Computed values

Task: estimate the HSE06 result for Ge32OSe31 [Pm-3m].
Answer: theoretical bandgap 0.00 eV

Q: What does HSE06 give for Ca7Ru16SiO48 [Cm]?
A: The theoretical bandgap is 1.49 eV.

Task: estimate the r²SCANh result for Ti16Sn8O47Se [Cm].
Answer: theoretical bandgap 1.78 eV

Q: What does HSE06+D3 give for Cu2HgSiS4 [Pmn21]?
A: The theoretical bandgap is 1.82 eV.

Q: What does r²SCAN give for PrPd2PtB [P4mm] (remark: 4f levels left out)?
A: The theoretical bandgap is 0.00 eV.

Task: estimate the G0W0 with spin-orbit coupling result for CdIn3AsTe4 [P1].
Answer: theoretical bandgap 1.30 eV

Task: estimate the r²SCAN+U+rVV10 result for Cu2VO3(AsO4) [Cm].
Answer: theoretical bandgap 2.16 eV

Task: estimate the HSE06+D3 result for Au3Sb(NO2)4(NO3)16 [P-1].
Answer: theoretical bandgap 3.25 eV